compound	system	functional	remark	initial-state O 1s binding-energy shift (relative to its element's mean in the defect-free film) [eV]	initial-state O 1s binding-energy shift (relative to the same atom without the defect) [eV]
a-InGaZnO4 (low density, 5.24 g/cc)	O atom (bonded to 3 In and 1 Ga; 3.27 Å from the defect) at interstitial H (charge -1; as a hydroxyl; nearest metals Zn at 2.4 Å, In at 2.7 Å, Zn at 2.8 Å, In at 2.9 Å and In at 2.9 Å)	DFT-r2SCAN	not checked against measurements; a learned potential made the glass; it may ionize in a larger cell; metals trap two of the electrons, and in HSE06 such forms are almost never as stable as charge +1; without the cell's charged background, about 0.2 eV higher per unit of positive charge; with the core hole its sign may differ	0.00	0.03